Within r²SCAN+rVV10, non-crystalline Ge0.19Si0.22As0.29Se0.3 (remark: a learned potential made the glass) is found to have a specific heat capacity in the harmonic approximation at 500 K of 0.369 kJ/(kg K) and a specific heat capacity in the harmonic approximation at 600 K of 0.372 kJ/(kg K).

Within r²SCAN+rVV10, amorphous Al46Si38Hf16 oxide (remark: a learned potential made the glass) is found to have a specific heat capacity in the harmonic approximation at 100 K of 0.191 kJ/(kg K), a specific heat capacity in the harmonic approximation at 150 K of 0.307 kJ/(kg K), a specific heat capacity in the harmonic approximation at 200 K of 0.405 kJ/(kg K), a specific heat capacity in the harmonic approximation at 250 K of 0.486 kJ/(kg K), a specific heat capacity in the harmonic approximation at 300 K of 0.551 kJ/(kg K) and a specific heat capacity in the harmonic approximation at 400 K of 0.644 kJ/(kg K).

Within r²SCAN+rVV10, amorphous Hf55Al25Si13Ti7 oxide (remark: a learned potential made the glass) is found to have a specific heat capacity in the harmonic approximation at 500 K of 0.436 kJ/(kg K) and a specific heat capacity in the harmonic approximation at 600 K of 0.454 kJ/(kg K).

non-crystalline Si0.66Al0.12P0.12Y0.1O1.95 was studied in r²SCAN+rVV10 (remark: a learned potential made the glass), where its specific heat capacity in the harmonic approximation at 500 K equals 0.889 kJ/(kg K) and its specific heat capacity in the harmonic approximation at 600 K equals 0.945 kJ/(kg K).

Within r²SCAN+rVV10, non-crystalline silicon boron calcium oxynitride (B/(Si+B+Ca) = 0.13, Ca/(Si+B+Ca) = 0.09, N/(N+O) = 0.1) (remark: a learned potential made the glass) is found to have a specific heat capacity in the harmonic approximation at 500 K of 0.979 kJ/(kg K) and a specific heat capacity in the harmonic approximation at 600 K of 1.05 kJ/(kg K).

Within r2SCAN, a-W–Ir–Ta (50 at.% W, 40 at.% Ir and 10 at.% Ta) (remark: a learned potential made the glass) is found to have a specific heat capacity in the harmonic approximation at 100 K of 0.0979 kJ/(kg K), a specific heat capacity in the harmonic approximation at 150 K of 0.115 kJ/(kg K), a specific heat capacity in the harmonic approximation at 200 K of 0.123 kJ/(kg K), a specific heat capacity in the harmonic approximation at 250 K of 0.126 kJ/(kg K), a specific heat capacity in the harmonic approximation at 300 K of 0.128 kJ/(kg K) and a specific heat capacity in the harmonic approximation at 400 K of 0.131 kJ/(kg K).

a-W0.7Si0.13B0.17 was studied in r2SCAN (remark: a learned potential made the glass), where its specific heat capacity in the harmonic approximation at 100 K equals 0.101 kJ/(kg K), its specific heat capacity in the harmonic approximation at 150 K equals 0.128 kJ/(kg K), its specific heat capacity in the harmonic approximation at 200 K equals 0.144 kJ/(kg K), its specific heat capacity in the harmonic approximation at 250 K equals 0.155 kJ/(kg K), its specific heat capacity in the harmonic approximation at 300 K equals 0.162 kJ/(kg K) and its specific heat capacity in the harmonic approximation at 400 K equals 0.171 kJ/(kg K).

Within r²SCAN+rVV10, melt-quenched amorphous silicon lanthanum oxide (La/(Si+La) = 0.09) (remark: a learned potential made the glass; the cells have voids) is found to have a specific heat capacity in the harmonic approximation at 100 K of 0.241 kJ/(kg K), a specific heat capacity in the harmonic approximation at 150 K of 0.371 kJ/(kg K), a specific heat capacity in the harmonic approximation at 200 K of 0.480 kJ/(kg K), a specific heat capacity in the harmonic approximation at 250 K of 0.571 kJ/(kg K), a specific heat capacity in the harmonic approximation at 300 K of 0.648 kJ/(kg K) and a specific heat capacity in the harmonic approximation at 400 K of 0.764 kJ/(kg K).

non-crystalline Ta0.64La0.36O2.14 was studied in r²SCAN+rVV10 (remark: a learned potential made the glass), where its specific heat capacity in the harmonic approximation at 100 K equals 0.142 kJ/(kg K), its specific heat capacity in the harmonic approximation at 150 K equals 0.200 kJ/(kg K), its specific heat capacity in the harmonic approximation at 200 K equals 0.243 kJ/(kg K), its specific heat capacity in the harmonic approximation at 250 K equals 0.276 kJ/(kg K), its specific heat capacity in the harmonic approximation at 300 K equals 0.300 kJ/(kg K) and its specific heat capacity in the harmonic approximation at 400 K equals 0.331 kJ/(kg K).

Within r2SCAN, a-Co0.69B0.31 (remark: a learned potential made the glass) is found to have a specific heat capacity in the harmonic approximation at 100 K of 0.217 kJ/(kg K), a specific heat capacity in the harmonic approximation at 150 K of 0.320 kJ/(kg K), a specific heat capacity in the harmonic approximation at 200 K of 0.388 kJ/(kg K), a specific heat capacity in the harmonic approximation at 250 K of 0.434 kJ/(kg K), a specific heat capacity in the harmonic approximation at 300 K of 0.465 kJ/(kg K) and a specific heat capacity in the harmonic approximation at 400 K of 0.503 kJ/(kg K).

Within r²SCAN+rVV10, non-crystalline Si0.69Zr0.16Al0.15O1.925 (remark: a learned potential made the glass) is found to have a specific heat capacity in the harmonic approximation at 100 K of 0.241 kJ/(kg K), a specific heat capacity in the harmonic approximation at 150 K of 0.377 kJ/(kg K), a specific heat capacity in the harmonic approximation at 200 K of 0.491 kJ/(kg K), a specific heat capacity in the harmonic approximation at 250 K of 0.584 kJ/(kg K), a specific heat capacity in the harmonic approximation at 300 K of 0.661 kJ/(kg K) and a specific heat capacity in the harmonic approximation at 400 K of 0.775 kJ/(kg K).

non-crystalline silicon strontium oxynitride (Sr/(Si+Sr) = 0.07, N/(N+O) = 0.67) was studied in r²SCAN+rVV10 (remark: a learned potential made the glass), where its specific heat capacity in the harmonic approximation at 100 K equals 0.186 kJ/(kg K), its specific heat capacity in the harmonic approximation at 150 K equals 0.326 kJ/(kg K), its specific heat capacity in the harmonic approximation at 200 K equals 0.453 kJ/(kg K), its specific heat capacity in the harmonic approximation at 250 K equals 0.564 kJ/(kg K), its specific heat capacity in the harmonic approximation at 300 K equals 0.657 kJ/(kg K) and its specific heat capacity in the harmonic approximation at 400 K equals 0.797 kJ/(kg K).

amorphous Ge27S50Te23 was studied in r²SCAN+rVV10 (remark: a learned potential made the glass), where its specific heat capacity in the harmonic approximation at 500 K equals 0.369 kJ/(kg K) and its specific heat capacity in the harmonic approximation at 600 K equals 0.374 kJ/(kg K).

Within r²SCAN+rVV10, amorphous Zr90Ge5Hf5 oxide (remark: a learned potential made the glass) is found to have a specific heat capacity in the harmonic approximation at 100 K of 0.171 kJ/(kg K), a specific heat capacity in the harmonic approximation at 150 K of 0.271 kJ/(kg K), a specific heat capacity in the harmonic approximation at 200 K of 0.348 kJ/(kg K), a specific heat capacity in the harmonic approximation at 250 K of 0.405 kJ/(kg K), a specific heat capacity in the harmonic approximation at 300 K of 0.447 kJ/(kg K) and a specific heat capacity in the harmonic approximation at 400 K of 0.499 kJ/(kg K).

Within r2SCAN, amorphous Fe73B22Si5 (remark: a learned potential made the glass) is found to have a specific heat capacity in the harmonic approximation at 500 K of 0.523 kJ/(kg K) and a specific heat capacity in the harmonic approximation at 600 K of 0.534 kJ/(kg K).

non-crystalline Si0.61La0.3B0.09O1.805 was studied in r²SCAN+rVV10 (remark: a learned potential made the glass), where its specific heat capacity in the harmonic approximation at 500 K equals 0.643 kJ/(kg K) and its specific heat capacity in the harmonic approximation at 600 K equals 0.678 kJ/(kg K).